Computed values

r2SCAN+U+rVV10 predicts that monoclinic CrH2Cl6 [C2/c] has an electron mass (along b) of 8.6 m_e, an electron mass (at 29° from [101]) of 13 m_e and an electron mass (at 9° from [10−1]) of 18 m_e.
r²SCAN predicts that cubic CaLaMgIn [F-43m] has a reflectance (450 nm) of 65 %, a reflectance (550 nm) of 66 %, a reflectance (633 nm) of 61 % and a reflectance (650 nm) of 60 %.
r2SCAN+rVV10 gives tetragonal La4ZnSe3 [I4/mmm] a nearest neighbours (La–Se) of 3.03 Å and a nearest neighbours (La–Zn) of 3.06 Å.
r2SCAN+rVV10 gives tetragonal LaRhBi2 [P4/nmm] an electrons per atom (filled shells, La 5d) of 2.2, an electrons per atom (filled shells, La 4f) of 0.2, a band centre from the Fermi level (filled shells, La 4f) of -1.74 eV, an electrons per atom (filled shells, Rh 4d) of 8.4, a band centre from the Fermi level (filled shells, Rh 4d) of -2.53 eV and an electrons per atom (filled shells, Bi 6s) of 1.7.
r²SCAN predicts that Fe2IrPt [P4/mmm] has a states at the Fermi level of 0.52 per eV per atom.
r2SCAN+rVV10 gives monoclinic Cs3Nd2HoTe6 [C2/m] an electrons per atom (filled shells, Cs 5p) of 6.0, a band centre from the valence band top (filled shells, Cs 5p) of -8.62 eV, an electrons per atom (filled shells, Nd 5d) of 1.8, an electrons per atom (filled shells, Ho 5d) of 1.8, an electrons per atom (filled shells, Te 5s) of 1.7 and a band centre from the valence band top (filled shells, Te 5s) of -10.09 eV.
r²SCAN predicts that hexagonal AgRhSe2 [P63/mmc] has a hole mass (in the ab plane) of 2.7 m_e and a hole mass (along c) of 1.1 m_e.
r²SCAN gives monoclinic Ti3Ru5P4 [Pm] a unscreened plasma energy of free electrons of 1.63 eV, a least unscreened plasma energy over polarisations of 0.89 eV, a lowest plasmon of 23.07 eV, a sunlight absorbed by an opaque piece of 44 %, a daylight through a 10 nm film of 15 % and a width of hyperbolic range of 0.00 eV.
r²SCAN gives tetragonal Sc3MgPt4 [P4/mmm] a permittivity at 633 nm (ε1) of -8.7 and a permittivity at 633 nm (ε2) of 5.7.
r2SCAN+rVV10 predicts that monoclinic C13H10N2O [P21] has an electron mass (at 18° from a) of 2.8 m_e, an electron mass (at 18° from the normal to the ab plane) of 4.3 m_e and an electron mass (along b) of 4.8 m_e.
HSE predicts that hexagonal MoAt3 [P63/mcm] has a theoretical least direct gap of 2.13 eV.
r2SCAN+U predicts that MgMoF5 [C2/c] has a largest spin moment within a sphere of 1.71 μB, a mean spin splitting in the top 1 eV of filled states of 0.016 eV, a mean spin splitting in the bottom 1 eV of empty states of 0.015 eV and a best other order less best altermagnet of -0.1 meV per magnetic atom.